Calculated properties

Compound	Space group	Theory	Density of states within about 0.2 eV of the Fermi level [states/eV per atom]	Spin polarisation near the Fermi level [%]
LaMn2Si2	I4/mmm	DFT (r2SCAN)	0.641	-45.12